Simulation summary

| crystal | space group | method | film's extinction coefficient k at 365 nm | film's refractive index n at 365 nm |
|---|---|---|---|---|
| hexagonal KPd5 | P6/mmm, #191 | r2SCAN, with independent particles | 2.48 | 1.22 |